Computed values

[LAK ΔSCF on r2SCAN geometries] amorphous HfO2 capacitor with TiN(001) electrodes, N atom (bonded to 4 Ti at 1.98 to 2.09 Å; 2.2 Å from the defect's centre; in the electrode's outer plane) at a Ti vacancy (in the electrode's outer plane) in a stack (remark: atoms' shifts narrowly missed their lab check; one small model of the interface; the stack has a lower, rebuilt form): change in the same atom's N 1s binding energy on introducing the defect = -0.69 eV
[optB88-vdW//rev-vdW-DF2] reaction Al(C2H5)(EtCp)* → Al(C2H5)* + (EtCp)* on Al/Ru-terminated RuAl(110) (remark: this method puts whole depositions too far uphill; an adsorbate's ring lies on the surface, and has nearly left its metal): ΔEr (each adsorbed species calculated separately) = -0.37 eV